{"formula": "Bi₂Sb₆Te₉", "sg": "R3̄m", "case": "random alloy", "xc": "r2SCAN+rVV10", "mean nearest neighbour distances (Bi–Bi) [Å]": 3.06, "mean nearest neighbour distances (Bi–Sb) [Å]": 2.98, "mean nearest neighbour distances (Bi–Te) [Å]": 3.14, "mean nearest neighbour distances (Sb–Sb) [Å]": 2.91, "mean nearest neighbour distances (Sb–Te) [Å]": 3.09}
{"formula": "FeₓY₁₋ₓPd₃ (x = 0.75)", "sg": "Pm3̄m", "case": "random alloy", "xc": "r2SCAN", "mean nearest neighbour distances (Fe–Pd) [Å]": 2.75, "mean nearest neighbour distances (Y–Pd) [Å]": 2.84}
{"formula": "Mo3S2Se2", "sg": "R-3", "case": "random alloy", "xc": "r2SCAN", "mean nearest neighbour distances (Mo–S) [Å]": 2.45, "mean nearest neighbour distances (Mo–Se) [Å]": 2.58}
{"formula": "ZrₓCr₁₋ₓO₂ (x = 0.938)", "sg": "P2₁/c", "case": "random alloy", "xc": "r2SCAN", "mean nearest neighbour distances (Zr–O) [Å]": 2.16, "mean nearest neighbour distances (Cr–O) [Å]": 2.12}
{"formula": "GdTa0.625Nb0.375O4", "sg": "C2/c", "case": "random alloy", "xc": "r2SCAN", "mean nearest neighbour distances (Ta–O) [Å]": 1.90, "mean nearest neighbour distances (Nb–O) [Å]": 1.89}
{"formula": "MgₓV₁₋ₓS (x = 0.875)", "sg": "Fm3̄m", "case": "random alloy", "xc": "r2SCAN", "mean nearest neighbour distances (Mg–S) [Å]": 2.60, "mean nearest neighbour distances (V–S) [Å]": 2.57}
{"formula": "SnₓCa₁₋ₓTe (x = 0.756)", "sg": "Fm3̄m", "case": "random alloy", "xc": "r2SCAN+rVV10", "mean nearest neighbour distances (Sn–Te) [Å]": 3.18, "mean nearest neighbour distances (Ca–Te) [Å]": 3.17}
{"formula": "TiₓSc₁₋ₓAu₄ (x = 0.5)", "sg": "I4/m", "case": "random alloy", "xc": "r2SCAN", "mean nearest neighbour distances (Ti–Au) [Å]": 2.87, "mean nearest neighbour distances (Sc–Au) [Å]": 2.91}
{"formula": "NbₓTb₁₋ₓB₂ (x = 0.25)", "sg": "P6/mmm", "case": "random alloy", "xc": "r2SCAN", "mean nearest neighbour distances (Nb–B) [Å]": 2.60, "mean nearest neighbour distances (Tb–B) [Å]": 2.67}
{"formula": "PdTe0.5Sb0.5", "sg": "P63/mmc", "case": "random alloy", "xc": "r2SCAN", "mean nearest neighbour distances (Pd–Te) [Å]": 2.81, "mean nearest neighbour distances (Pd–Sb) [Å]": 2.77}
{"formula": "MgₓZn₁₋ₓSe (x = 0.111)", "sg": "F4̄3m", "case": "random alloy", "xc": "r2SCAN+rVV10", "mean nearest neighbour distances (Mg–Se) [Å]": 2.54, "mean nearest neighbour distances (Zn–Se) [Å]": 2.45}
{"formula": "Co2MnGa0.75Sb0.25", "sg": "Fm-3m", "case": "random alloy", "xc": "r2SCAN", "mean nearest neighbour distances (Co–Ga) [Å]": 2.48, "mean nearest neighbour distances (Co–Sb) [Å]": 2.52}
{"formula": "Ga0.75Fe0.25As", "sg": "F-43m", "case": "random alloy", "xc": "r2SCAN", "mean nearest neighbour distances (Ga–As) [Å]": 2.45, "mean nearest neighbour distances (Fe–As) [Å]": 2.42}
{"formula": "AgCuCdGeS₄", "sg": "Pmn2₁", "case": "random alloy", "xc": "r2SCAN", "mean nearest neighbour distances (Ag–S) [Å]": 2.52, "mean nearest neighbour distances (Cu–S) [Å]": 2.32}
{"formula": "MgTiCrO₄", "sg": "P1", "case": "random alloy", "xc": "r2SCAN+U", "mean nearest neighbour distances (Ti–O) [Å]": 2.06, "mean nearest neighbour distances (Cr–O) [Å]": 2.01}
{"formula": "RhAl0.5Zn0.5", "sg": "Pm-3m", "case": "random alloy", "xc": "r2SCAN", "mean nearest neighbour distances (Rh–Al) [Å]": 2.57, "mean nearest neighbour distances (Rh–Zn) [Å]": 2.59}
{"formula": "GaSb₁₋ₓPₓ (x = 0.378)", "sg": "F4̄3m", "case": "random alloy", "xc": "r2SCAN+rVV10", "mean nearest neighbour distances (Ga–Sb) [Å]": 2.62, "mean nearest neighbour distances (Ga–P) [Å]": 2.41}
{"formula": "VMoₓP₁₋ₓO₅ (x = 0.75)", "sg": "P4/n", "case": "random alloy", "xc": "r2SCAN+U+rVV10", "mean nearest neighbour distances (Mo–O) [Å]": 1.76, "mean nearest neighbour distances (P–O) [Å]": 1.54}
{"formula": "Fe₁₋ₓMoₓ (x = 0.75)", "sg": "Im3̄m", "case": "random alloy", "xc": "r2SCAN", "mean nearest neighbour distances (Fe–Fe) [Å]": 2.63, "mean nearest neighbour distances (Fe–Mo) [Å]": 2.68, "mean nearest neighbour distances (Mo–Mo) [Å]": 2.69}
{"formula": "Nb3Te0.25Rh0.75", "sg": "Pm-3n", "case": "random alloy", "xc": "r2SCAN", "mean nearest neighbour distances (Nb–Te) [Å]": 2.92, "mean nearest neighbour distances (Nb–Rh) [Å]": 2.89}
{"formula": "Fe0.5Co0.5Sn2", "sg": "I4/mcm", "case": "random alloy", "xc": "r2SCAN", "mean nearest neighbour distances (Fe–Fe) [Å]": 2.50, "mean nearest neighbour distances (Fe–Co) [Å]": 2.71, "mean nearest neighbour distances (Fe–Sn) [Å]": 2.79, "mean nearest neighbour distances (Co–Co) [Å]": 2.80, "mean nearest neighbour distances (Co–Sn) [Å]": 2.75}
{"formula": "CuB0.25Fe0.75S2", "sg": "I-42d", "case": "random alloy", "xc": "r2SCAN", "mean nearest neighbour distances (B–S) [Å]": 1.96, "mean nearest neighbour distances (Fe–S) [Å]": 2.25}
{"formula": "VₓMn₁₋ₓB₂ (x = 0.25)", "sg": "P6/mmm", "case": "random alloy", "xc": "r2SCAN", "mean nearest neighbour distances (V–B) [Å]": 2.30, "mean nearest neighbour distances (Mn–B) [Å]": 2.30}
{"formula": "Pd(S₁₋ₓSeₓ)₂ (x = 0.25)", "sg": "Pbca", "case": "random alloy", "xc": "r2SCAN+rVV10", "mean nearest neighbour distances (Pd–S) [Å]": 2.34, "mean nearest neighbour distances (Pd–Se) [Å]": 2.43, "mean nearest neighbour distances (S–S) [Å]": 2.10, "mean nearest neighbour distances (S–Se) [Å]": 2.24, "mean nearest neighbour distances (Se–Se) [Å]": 2.36}
{"formula": "ZrGe₁₋ₓSiₓ (x = 0.5)", "sg": "Pnma", "case": "random alloy", "xc": "r2SCAN", "mean nearest neighbour distances (Zr–Ge) [Å]": 2.82, "mean nearest neighbour distances (Zr–Si) [Å]": 2.80, "mean nearest neighbour distances (Ge–Ge) [Å]": 2.61, "mean nearest neighbour distances (Ge–Si) [Å]": 2.55, "mean nearest neighbour distances (Si–Si) [Å]": 2.49}
{"formula": "MgₓZn₁₋ₓSiP₂ (x = 0.75)", "sg": "I4̄2d", "case": "random alloy", "xc": "r2SCAN", "mean nearest neighbour distances (Mg–P) [Å]": 2.52, "mean nearest neighbour distances (Zn–P) [Å]": 2.41}
{"formula": "CuAl(Te₁₋ₓSₓ)₂ (x = 0.625)", "sg": "I4̄2d", "case": "random alloy", "xc": "r2SCAN+rVV10", "mean nearest neighbour distances (Cu–Te) [Å]": 2.55, "mean nearest neighbour distances (Cu–S) [Å]": 2.33, "mean nearest neighbour distances (Al–Te) [Å]": 2.58, "mean nearest neighbour distances (Al–S) [Å]": 2.29}
{"formula": "GaₓAl₁₋ₓAs (x = 0.745)", "sg": "F4̄3m", "case": "random alloy", "xc": "r2SCAN", "mean nearest neighbour distances (Ga–As) [Å]": 2.46, "mean nearest neighbour distances (Al–As) [Å]": 2.46}
{"formula": "VₓTa₁₋ₓB₂ (x = 0.5)", "sg": "P6/mmm", "case": "random alloy", "xc": "r2SCAN", "mean nearest neighbour distances (V–B) [Å]": 2.35, "mean nearest neighbour distances (Ta–B) [Å]": 2.39}
{"formula": "Cu₁₋ₓAgₓ (x = 0.254)", "sg": "Fm3̄m", "case": "random alloy", "xc": "r2SCAN", "mean nearest neighbour distances (Cu–Cu) [Å]": 2.60, "mean nearest neighbour distances (Cu–Ag) [Å]": 2.68, "mean nearest neighbour distances (Ag–Ag) [Å]": 2.75}
{"formula": "Al₃.₅Ni₀.₅C₃", "sg": "R3̄m", "case": "random alloy", "xc": "r2SCAN", "mean nearest neighbour distances (Al–C) [Å]": 2.05, "mean nearest neighbour distances (Ni–C) [Å]": 2.06}
{"formula": "HfₓMg₁₋ₓRh (x = 0.5)", "sg": "Pm3̄m", "case": "random alloy", "xc": "r2SCAN", "mean nearest neighbour distances (Hf–Rh) [Å]": 2.74, "mean nearest neighbour distances (Mg–Rh) [Å]": 2.76}